bare C54-phase TiSi2(001), surface Ti atom (bonded to H and 8 Si, and to Ge of the adsorbate; level with the adsorbate-free surface's top heavy atom) beside reacted GeH4 (split into GeH3 (on Si and Ti) and H (on Si and Ti)), coverage 0.64 per nm²
functional: RPBE ΔSCF on r2SCAN+rVV10 geometries
remark: its lab check passed, but had no case like this; the thin slab distorts; the surface is metastable, as it has a lower form; other products may be lower
Ti 2p3/2 relative binding energy (substrate line set to zero): 0.34 eV

TiN(111), with a full layer of F in the places of the next N, surface Ti atom (bonded to 6 N; 3.6 Å below the surface's top heavy atom; one of 12 alike)
functional: r2SCAN ΔSCF on r2SCAN+rVV10 geometries
remark: its lab check passed, but had no case like this; an idealized termination
Ti 2p3/2 relative binding energy (substrate line set to zero): -0.05 eV
Ti 2p3/2 core-level shift excluding final-state screening, relative to the same line of the substrate: -0.17 eV
screening component of the substrate-referenced titanium 2p3/2 binding-energy shift: 0.12 eV

anatase TiO2(001) hydroxylated to 4.7 terminal OH groups/nm², surface Ti atom (bonded to 6 O; 1.5 Å below the adsorbate-free surface's top heavy atom) beside the adsorbed product of the step O-H* + TiCl4 → O-TiCl3* + HCl, coverage 0.78 per nm²
functional: r2SCAN ΔSCF on r2SCAN+rVV10 geometries
remark: its lab check passed, but had no case like this; the real surface's full reconstruction is left out; the product may have lower forms; less sure, as electrons probably drifted into a level that the hole pulls down; less sure for a transition metal in a compound
Ti 2p3/2 relative binding energy (substrate line set to zero): -0.03 eV
screening component of the substrate-referenced titanium 2p3/2 binding-energy shift: 0.18 eV